{"formula": "gas-phase reaction SiI3OCH3 → SiHI3 + HCHO", "xc": "optB88-vdW//PBE0-D3(BJ)", "remark": "the same calculation in ωB97M-V missed its lab check on main-group barriers", "single-step activation enthalpy at 298 K [kJ mol⁻¹]": 294.0}
{"formula": "gas-phase reaction Hf(CH3O)3Cp + C6H5OH → Hf(OC6H5)(CH3O)3 + CpH", "case": "second reactant: a molecular model of a phenolic hydroxyl; surface modeled: an oxidised carbon mask, or a resist", "xc": "r²SCAN-D4//ωB97X-D3(BJ)", "remark": "not checked against measurements; part of the path wasn't followed, so the barrier may be higher", "enthalpy of the singlet transition state relative to the separated reactants at 298 K [kJ mol⁻¹]": 31.4}
{"formula": "gas-phase reaction SiH3N(C(CH3)(NCH3))(CH3) → HMe-amd + SiH2", "case": "HMe-amd: N,N'-dimethylacetamidine", "xc": "r²SCAN+rVV10//PBE0-D3(BJ)", "remark": "the same calculation in ωB97M-V missed its lab check on main-group barriers; the saddle lies below the separated products", "single-step activation enthalpy at 298 K [kJ mol⁻¹]": 124.7}
{"formula": "the gas-phase ligand exchange SiHCl3 + TiCl4 → SiCl4 + TiHCl3", "xc": "r²SCAN-D4//ωB97X-D3(BJ)", "remark": "not checked against measurements", "enthalpy of the singlet transition state relative to the separated reactants at 298 K [kJ mol⁻¹]": 119.6}